First-principles data

crystal  case  theory  remark  change in the vacuum energy level from the adsorbate-free to the adsorbate-covered surface [eV]
α-Al2O3 (0001) (hydroxylated, bridging OH: 15.3 nm⁻²)  intact adsorbed Ga(NMe2)3, coverage = 0.73/nm2  r²SCAN on r²SCAN+rVV10 geometries  -  0.29
bare monoclinic ZrO2(-111)  reacted Ta(NtBu)(NEt2)3 (split into C12H29N3Ta (on O and Zr) and C4H10N (on Zr)), coverage 0.56 per nm²  r²SCAN on r²SCAN+rVV10 geometries  other products may be lower  -1.10
Si(100)-(2×1), with one OH and one H on each dimer, and every OH on the same side of the row  reacted Co(CO)3(NO) (turned into C3HCoNO4 (with H from the slab, on Si)), coverage 0.85 per nm²  r²SCAN on r²SCAN+rVV10 geometries  the surface is metastable, as it has a lower form; other products may be lower  0.75
hydroxyl-covered anatase TiO2(001) with a terminal OH density of 4.7 × 10¹⁴ cm⁻²  intact adsorbed butanal, coverage = 0.78/nm2  r²SCAN on r²SCAN+rVV10 geometries  the real surface's full reconstruction is left out; at best metastable, as a reacted form is lower; a bond of the surface opens  -0.70
hydroxylated monoclinic HfO2(-111) surface (2.3 terminal OH/nm², 2.3 bridging OH/nm²)  reacted W(NtBu)2(NMe2)2 (turned into C12H31N4OW (with OH from the slab, on Hf and O)), coverage = 0.57/nm2  r²SCAN on r²SCAN+rVV10 geometries  other products may be lower  -0.69
clean Ge(100)-p(2×2) with buckled dimers  reacted Sn(NMe2)4 (split into C6H18N3Sn (on Ge) and C2H6N (on Ge)), coverage = 0.78/nm2  r²SCAN on r²SCAN+rVV10 geometries  other products may be lower  -0.89
a-SiO2 (4.1 OH/nm²)  adsorbed product of the step O-H* + O-SnBr3* → (O)2SnBr2* + HBr (earlier: SnBr4 binds at O-H and loses Br as HBr), coverage = 0.69/nm2  r²SCAN on r²SCAN+rVV10 geometries  one small patch, and a learned potential made the glass; the surface is metastable, as it has a lower form; the product may have lower forms  -0.19
clean β-Si3N4(10-10) surface  intact adsorbed NH3, coverage = 0.76/nm2  r²SCAN on r²SCAN+rVV10 geometries  -  -1.38